| compound | system | theory | remark | Hf 4f7/2 binding energy (referenced to the vacuum level of the adsorbate-free surface, calibrated to one measured line) [eV] |
|---|---|---|---|---|
| hydroxylated (-111) face of monoclinic-phase HfO2 bearing 2.3 terminal and 2.3 bridging OH groups per square nanometer | surface Hf atom (bonded to 6 O, and to Cl of the adsorbate; 1.8 Å below the adsorbate-free surface's top heavy atom; one of 3 alike) beside reacted ZrCl4 (split into Cl3Zr (on Hf and O) and Cl (on Hf)), coverage = 0.76/nm2 | PBEsol ΔSCF on r2SCAN+rVV10 geometries | its lab check passed, but had no case like this; its calibration, in a metal, may not carry over; other products may be lower; less sure for a transition metal in a compound | 21.05 |